Calculated properties

Boltzmann equation in PET-OMat, on a structure that the potential relaxed and DFT didn't predicts that MgMnF₆ (R3̄) (temperature: 300) has an orientationally averaged κph at T = 300 K from the BTE with MLIP force constants of 5.95 W/(m·K), a BTE-calculated κ_latt in the direction of easiest heat flow at 300 K (ML interatomic potential) of 7.20 W/(m·K), a lattice thermal conductivity along the least conductive direction at 300 K (BTE, machine-learned potential) of 5.33 W/(m·K), a ratio of maximum to minimum directional lattice thermal conductivity at 300 K from the Boltzmann transport equation with a machine learning interatomic potential of 1.35, a κL,avg (300 K, isotopically pure, BTE, MLIP) of 5.96 W/(m·K) and an avg. phonon linewidth/frequency (300 K, BTE, ML potential) of 2.42 %. Boltzmann equation in PET-MAD, on a structure that the potential relaxed and DFT didn't predicts that Cu₃WO₆ (Ia3̄) (temperature: 300) has an orientationally averaged κph at T = 300 K from the BTE with MLIP force constants of 3.44 W/(m·K), a BTE-calculated κ_latt in the direction of easiest heat flow at 300 K (ML interatomic potential) of 3.44 W/(m·K), a lattice thermal conductivity along the least conductive direction at 300 K (BTE, machine-learned potential) of 3.44 W/(m·K), a ratio of maximum to minimum directional lattice thermal conductivity at 300 K from the Boltzmann transport equation with a machine learning interatomic potential of 1.00, a κL,avg (300 K, isotopically pure, BTE, MLIP) of 3.44 W/(m·K) and an avg. phonon linewidth/frequency (300 K, BTE, ML potential) of 5.20 %. Boltzmann equation in PET-MAD, on a structure that the potential relaxed and DFT didn't gives Li₂Ge₂O₅ (Imm2) (temperature: 300) an orientationally averaged κph at T = 300 K from the BTE with MLIP force constants of 24.15 W/(m·K), a BTE-calculated κ_latt in the direction of easiest heat flow at 300 K (ML interatomic potential) of 52.78 W/(m·K), a lattice thermal conductivity along the least conductive direction at 300 K (BTE, machine-learned potential) of 7.80 W/(m·K), a ratio of maximum to minimum directional lattice thermal conductivity at 300 K from the Boltzmann transport equation with a machine learning interatomic potential of 6.77, a κL,avg (300 K, isotopically pure, BTE, MLIP) of 25.34 W/(m·K) and an avg. phonon linewidth/frequency (300 K, BTE, ML potential) of 1.07 %. Boltzmann equation in PET-MAD, on a structure that the potential relaxed and DFT didn't predicts that IrGaSi (Aea2) (temperature: 300) has an orientationally averaged κph at T = 300 K from the BTE with MLIP force constants of 4.40 W/(m·K), a BTE-calculated κ_latt in the direction of easiest heat flow at 300 K (ML interatomic potential) of 4.58 W/(m·K), a lattice thermal conductivity along the least conductive direction at 300 K (BTE, machine-learned potential) of 4.30 W/(m·K), a ratio of maximum to minimum directional lattice thermal conductivity at 300 K from the Boltzmann transport equation with a machine learning interatomic potential of 1.06, a κL,avg (300 K, isotopically pure, BTE, MLIP) of 4.42 W/(m·K) and an avg. phonon linewidth/frequency (300 K, BTE, ML potential) of 1.10 %.